First-principles data

compound  case  method  remark  initial-state O 1s core-level binding energy shift relative to the O average in the defect-free film [eV]  O 1s binding energy shift in the initial-state approximation, relative to the same atom without the defect [eV]
amorphous InGaZnO4  O atom (bonded to 1 In, 1 Ga and 2 Zn; 2.84 Å from the defect) at an O vacancy (charge +2; the missing O was bonded to 1 In, 1 Ga and 2 Zn; nearest metals Ga at 2.0 Å, Zn at 2.1 Å, Zn at 2.2 Å, In at 2.4 Å and Ga at 3.5 Å)  r²SCAN  not checked against measurements; a learned potential made the glass; without the cell's charged background, about 0.2 eV higher per unit of positive charge; with the core hole its sign may differ  0.53  0.51